Simulation summary

compound	space group	case	theory	remark	result
α-cristobalite SiO2(101) with 4.9 Si-CH3 per nm²	-	etch step (*O)3Si(CH3) + HCl(g) → (*O)3SiCl + CH4(g) (HCl replacing CH3), simulation cell of 1.63 nm²	r2SCAN+rVV10	-	highest occupied level of the slab (before the step, relative to vacuum) -7.32 eV; lowest unoccupied level of the slab (before the step, relative to vacuum) -0.65 eV; change in the cell's outward dipole (at the transition state, from the surface before the step) -0.36 e Å
the gas-phase protolysis NiCp2 + CH3OH → Ni(CH3O)Cp + CpH	-	-	PBE0-D3(BJ)//ωB97X-D3(BJ)	the same calculation in ωB97M-V missed its lab check on transition metals' reaction enthalpies	reaction enthalpy at 298 K 95.2 kJ/mol
indium gallium zinc oxide (InGaZnO₄)	#10	zinc–vacancy complex (Zn_Ga–V_O), cation-ordered cell, O site with 2 Ga + 2 Zn neighbours and average bond length 1.99 Å, M = 1 μB at charge 0, M = 0 μB at charge -1	DD-r2SCAN	one charge is never the lowest (negative U); such values missed their lab check	relaxation energy (charge 0, from the geometry of charge -1) 1.29 eV; Huang Rhys factor (charge 0, from the geometry of charge -1) 60; effective phonon energy (charge 0, along the 0/-1 configuration coordinate) 18 meV; relaxation energy (charge -1, from the geometry of charge 0) 0.97 eV; Huang Rhys factor (charge -1, from the geometry of charge 0) 38; effective phonon energy (charge -1, along the 0/-1 configuration coordinate) 21 meV
hydroxylated monoclinic HfO2(-111), with 2.3 terminal OH and 2.3 bridging OH per nm²	-	band of the bend of OH bonded to two Hf (the 3rd highest in wavenumber of 5 such; one mode per cell) at the reacting site after the step O-H* + HfCl4 → O-HfCl3* + HCl, 1.3 nm² cell	r2SCAN+rVV10	such values missed their lab check in r2SCAN+rVV10; the product may have lower forms	harmonic wavenumber 780 cm-1